- HfNb$_3$Pt$_4$Si$_4$ (space group Pm): r2SCAN meta-GGA average Hf-site bond length (13 nearest neighbors) 2.928 Å